DFT results

Within r²SCAN, HoNiCu4 (space group P-6m2) is found to have a mass density of 9.43 g/cm³, a signed distance to the hull of all other phases (positive above) of -6 meV per atom and a density of states at the Fermi level of 0.50 per eV per atom.
Within r²SCAN, cubic W5Ta3 (space group Im-3m, No. 229) is found to have a mass density of 18.36 g/cm³, a signed distance to the hull of all other phases (positive above) of 17 meV per atom, an E_coh of 8.06 eV/atom and a density of states at the Fermi level of 0.45 per eV per atom.
orthorhombic NiVSi (space group Pnma, No. 62) was studied in r²SCAN, where its formation energy from the elements equals -0.62 eV/atom.
Within r2SCAN+U+rVV10, a (011)-oriented triclinic ScNi4Sb3O12 surface (space group P1, No. 1) (remark: may be polar) is found to have a specific surface energy of 1.21 J m⁻².
Within G₀W₀@r2SCAN (with r2SCAN's spin-orbit coupling added), monoclinic BiB3O6 (space group C2, No. 5) is found to have a theoretical G0W0+SOC direct band gap of 6.32 eV and a theoretical offset of the smallest direct gap above the band gap in G0W0 with SOC of 0.49 eV.
Within r2SCAN+rVV10, the (103) surface of defect chalcopyrite CdGa2S4 (space group I-4) is found to have a specific surface energy of 0.77 J m⁻².
BiZrO4 (space group P-1) was studied in r2SCAN+rVV10, where its shear modulus μ equals 62 GPa and its Young's modulus E equals 164 GPa.
The (100) surface of CdGa2Se2S2 (space group C2) was studied in r²SCAN, where its ionisation energy equals 6.25 eV.